{"compound": "AgCu2Zn3", "space_group": "P4/mmm", "system": "(110) surface, 4.0 Å film", "method": "HSE", "calculated VBM–CBM gap [eV]": 0.00}